Calculated properties

When La4Ti3O12 in R-3, no. 148 is calculated with r²SCAN with spin–orbit coupling, the valence split off energy is 0.11 eV, the valence spin splitting is 0.00 meV, the valence spin splitting coefficient α is 0.00 eV Å, the conduction spin splitting is 0.00 meV and the conduction spin splitting coefficient α is 0.00 eV Å. When CdSnSBr2 in Cmcm is calculated with r²SCAN+rVV10, the mean Bader charge (Cd) is 1.06 e, the mean Bader charge (Sn) is 1.11 e, the mean Bader charge (S) is -0.96 e and the mean Bader charge (Br) is -0.61 e. When BaAlGe in P63/mmc, no. 194 is calculated with DFT (r2SCAN), the unscreened plasma energy of free electrons is 3.36 eV, the least unscreened plasma energy over polarisations is 2.40 eV, the lowest plasmon is 11.26 eV, the sunlight absorbed by an opaque piece is 60 %, the daylight through a 10 nm film is 31 % and the width of hyperbolic range is 0.15 eV. When ordered CeSiI0.5Br0.5 in P3m1, no. 156 is calculated with r²SCAN+rVV10, the volume is 27.9 Å³ per atom.